{"formula": "bixbyite In2O3", "sg": "Ia-3", "case": "Rh on In's site, charge +1, spin 1/2, on the In site with 6 O at a mean 2.18 Å, about Ci symmetry, nucleus: In with 6 O at 2.13 to 2.24 Å, 3.34 Å from the atom with the most spin, mean of 2 alike", "xc": "hybrid DFT (HSE06)", "remark": "the isotropic part lacks core polarization", "isotropic ¹¹⁵In hyperfine coupling a [MHz]": -10.2, "axial ¹¹⁵In hyperfine coupling b (A∥ = a + 2b) [MHz]": 0.32}